Crystal	Functional	Remark	log₁₀ of the rate coefficient in cm³ molecule⁻¹ s⁻¹ at 100 °C in the high-pressure limit	log₁₀ of the rate coefficient in cm³ molecule⁻¹ s⁻¹ at 200 °C in the high-pressure limit	log₁₀ of the rate coefficient in cm³ molecule⁻¹ s⁻¹ at 300 °C in the high-pressure limit	log₁₀ of the rate coefficient in cm³ molecule⁻¹ s⁻¹ at 400 °C in the high-pressure limit
gas-phase abstraction Ru(EtCp)2 + OH → Ru(cyclo[C(CH2CH2)CHCHCHCH])(EtCp) + H2O	transition-state theory with Eckart tunneling on r2SCAN-D4//ωB97X-D3(BJ)	not checked against measurements	-9.6	-10.1	-10.6	-10.9